Calculated properties

GGA-PBE gives the (100) facet of Fe₂Ni [C2/m, No. 12] (6.1 Å thick film) a theoretical band-gap energy of 0.00 eV.

DFT-LDA predicts that a 2D slab of Bi₅SbTe₉ [Cm, No. 8] (2L) has an ionization potential of 5.11 eV.